First-principles data

| Formula | Space group | System | Method | B0 [GPa] |
|---|---|---|---|---|
| trigonal In₂Al₆P₅As₃ | No. 156 | - | PET-OMAD-S (machine-learned potential) | 72 |
| orthorhombic HfZr₂Ru₄Ge₂Si₂ | No. 71 | same cell size and shape as HfZr₂Ni₄Ge₂Si₂ | r2SCAN meta-GGA | 288 |
| IrPdGe2Si2 | R-3m | - | MACE-MPA-0 (machine-learned potential) | 138 |
| monoclinic Cd₃Zn₄Te₇ | No. 8 | - | SevenNet-l3i5 (machine-learned potential) | 40 |
| tetragonal Rb₂CaSnTe₄ | No. 121 | - | PET-OMAD-S+D3(BJ) (machine-learned potential) | 25 |
| cubic Ba₃SiO | No. 221 | - | DFT-LDA | 49 |
| Pt4Ag3Sn | I4/mmm | - | DFT (PBEsol) | 189 |
| Ta3W3Mo2 | Cmm2 | - | EAM (force field) | 251 |